First-principles data

With PBE, we obtain for LuPrSn6 (P4/mmm) (+1.6% biaxial strain in the (001) plane) a magnetic moment per atom of 0.31 Bohr magnetons per atom.
Calculations on LuGaO3 (P3m1) (-3.6% biaxial strain in the (0001) plane, other dimensions held) with PBEsol yield a lowest zone-center optical phonon frequency (negative if imaginary) of 94.45 1/cm, a one-third of the trace of the high-frequency dielectric tensor of 4.395, a polarization-averaged long-wavelength refractive index of 2.096 and a double refraction (ne − no) of -0.048.
With HSE06@PBE, we obtain for Al2TaNbO8 (Cm) (-1% biaxial strain in the (001) plane) a theoretical Eg^dir of 5.222 eV.
Calculations on Mn₂CoNi (Pmmm, no. 47) (at 12 GPa) with rVV10 yield a magnetic moment per atom of 0.03 Bohr magnetons per atom.
Calculations on HgGeSe2 (Pmn21) (+1.2% biaxial strain in the (001) plane) with PBEsol (remark: doubtful) yield an orientationally averaged effective hole mass (harmonic average) of 0.485 m0.
With PBE+U, we obtain for NiCr₂PtO₆ (Cmmm, no. 65) an average volume per atom of 11.1 Å3/atom.
Calculations on Ta₂W₃C₂N₃ (P3m1, no. 156) (-0.5% equibiaxial strain in (0001)) with PBE yield a D(E) averaged from about 0.2 eV below to about 0.2 eV above EF of 0.182 states/eV per atom, an elastic strain energy of 1.376 meV atom⁻¹ and a mean in-plane stress σ∥ (positive = tensile) of -4.131 GPa.
With PBEsol, we obtain for ordered Ge₀.₅Si₀.₅O₂ (P2₁2₁2, no. 18) (-1.2% equibiaxial strain in (100)) a maximum first-shell bond length around oxygen of 1.935 Å and an εzz (z normal to the (100) plane) of 0.936 %.
With MACE-MPA-0 (machine-learned potential), we obtain for ordered AlAs₀.₅Sb₀.₅ (P3m1, no. 156) a Hill shear modulus of 28.74 GPa, a modulus of elasticity (Hill average) of 74.52 GPa, a C11 of 97.30 GPa, a C12 of 41.93 GPa, a C13 of 38.00 GPa and a C33 of 121.0 GPa.
Calculations on NbPO₅ (Cc, no. 9) with PBE (remark: doubtful: the cell's symmetry or starting geometry may have kept it from a lower structure) yield a formation energy per atom of -2.16 eV/atom.
With PET-OMat-S+D3(BJ) (machine-learned potential), we obtain for ordered W₀.₇₅Mo₀.₂₅S₂ (P6̄m2, no. 187) (-1.2% equibiaxial strain in (0001)) an average volume per atom of 17.3 Å3/atom.
With WC, we obtain for ordered CoSn₀.₅Si₀.₅ (Imm2, no. 44) a D(E) averaged from about 0.4 eV below to about 0.4 eV above EF of 0.677 states/eV per atom.